{"formula": "ordered In0.75Ga0.25Bi", "sg": "P-43m", "case": "Al replacing Ga (Al_{Ga}), on 1 of 4 sublattice sites", "xc": "r²SCAN+SOC", "density of electronic states g(E) within roughly 0.4 eV on either side of the Fermi level [states/eV per atom]": 0.349}
{"formula": "TiNb6Ga", "sg": "Amm2", "case": "Hf replacing Ti (Hf_{Ti}), on 1 of 4 sublattice sites", "xc": "HSE06", "density of electronic states g(E) within roughly 0.4 eV on either side of the Fermi level [states/eV per atom]": 0.811}
{"formula": "La3RhZn3Ge2", "sg": "P-62m", "xc": "r2SCAN", "density of electronic states g(E) within roughly 0.4 eV on either side of the Fermi level [states/eV per atom]": 0.399}
{"formula": "CaZn2GaSi", "sg": "I-4m2", "xc": "PBEsol", "density of electronic states g(E) within roughly 0.4 eV on either side of the Fermi level [states/eV per atom]": 0.248}
{"formula": "TiTaGe", "sg": "P31m", "xc": "r2SCAN", "density of electronic states g(E) within roughly 0.4 eV on either side of the Fermi level [states/eV per atom]": 0.743}
{"formula": "TaTiCo4Al10", "sg": "C2/m", "xc": "HISS", "density of electronic states g(E) within roughly 0.4 eV on either side of the Fermi level [states/eV per atom]": 0.311}
{"formula": "Ni2CuAl4", "sg": "I4/mmm", "xc": "PBEsol", "density of electronic states g(E) within roughly 0.4 eV on either side of the Fermi level [states/eV per atom]": 0.413}
{"formula": "Ti2FeIr2PdAl2", "sg": "P-4m2", "case": "Ru replacing Ir (Ru_{Ir}) (8-fold site), on 1 of 8 sublattice sites", "xc": "r2SCAN", "density of electronic states g(E) within roughly 0.4 eV on either side of the Fermi level [states/eV per atom]": 0.447, "electron spin polarization in an energy window around E_F [%]": 25.81, "total spin moment per cell [μB]": 2.396, "maximum atom-resolved spin moment [μB]": 1.430}
{"formula": "TiAgZn6", "sg": "P4/mmm", "xc": "TM", "density of electronic states g(E) within roughly 0.4 eV on either side of the Fermi level [states/eV per atom]": 0.372}
{"formula": "Ni4AgAl5", "sg": "P4/mmm", "xc": "HSE06", "density of electronic states g(E) within roughly 0.4 eV on either side of the Fermi level [states/eV per atom]": 0.258}
{"formula": "L12 Ni3Sn", "case": "Cu replacing Ni (Cu_{Ni}), on 1 of 24 sublattice sites", "xc": "MS-PBEl", "density of electronic states g(E) within roughly 0.4 eV on either side of the Fermi level [states/eV per atom]": 0.648}
{"formula": "Pd5Sn", "sg": "R32", "case": "Au substituting for Pd (next to 10 Pd and 2 Sn), 1 in 20", "xc": "PBEsol", "density of electronic states g(E) within roughly 0.4 eV on either side of the Fermi level [states/eV per atom]": 0.709}